First-principles data

Pb2SBr2 [Cmcm]; r2SCAN+rVV10; number of 6s electrons per lead atom in filled states 2.0; mean energy of the filled lead 6s states measured from the valence band edge -6.98 eV; number of 6p electrons per lead atom in filled states 1.4; number of 3p electrons per sulfur atom in filled states 4.7; mean energy of the filled sulfur 3p states measured from the valence band edge -1.78 eV; number of 4p electrons per bromine atom in filled states 5.4